At the optB88-vdW//rev-vdW-DF2 level, the reaction Ti(N(CH3)2)4* → Ti(CH3NCH2)(N(CH3)2)3* + H* on Si-terminated C54-TiSi2(111) precovered with 8.8 Cl per nm² (1.82 nm² cell) (remark: the same calculation in rev-vdW-DF2 missed its lab check on clean surfaces' barriers; the layer has a lower arrangement that the search missed; the surface itself rearranges; the layer rearranges into a higher form than its reference, and a lower one may exist; may include a further rebuilding of the surface) shows a saddle-point energy with respect to the gaseous reactant of 0.46 eV.